- SiO$_2$/GaN system (polar GaN orientations), Ga atom (bonded to 3 N at 1.87 to 1.89 Å; 3.2 Å from the defect's centre; 1.1 Å into the GaN from the interface at the Ga face (0001) of GaN) at an O vacancy with added H (charge +1; 0.9 Å into the amorphous SiO2 from the interface at the Ga face (0001) of GaN) in a stack: DFT-HSE06 (remark: one small model of the interface) ground-state IAO charge of Ga 0.95 e